saddle point for the gas-phase Ti(CH3O)I3 + CH3OH → Ti(CH3O)2I2 + HI protonolysis reaction, via the spin-singlet route by ωB97X-D3(BJ) -> length of the forming H–I bond 1.89 Å, Mayer bond order of the developing hydrogen–iodine bond 0.59